First-principles data

r2SCAN predicts that Pt₃NiLa₄Si₄ in C2, No. 5 (at 1.5 GPa) (remark: without LO-TO splitting) has a highest Γ-point phonon frequency of 334 1/cm.
SevenNet-0 (machine-learned potential) predicts that ZrAuAsO₅ in C2/c, No. 15 (remark: without LO-TO splitting) has a highest Γ-point phonon frequency of 836 1/cm.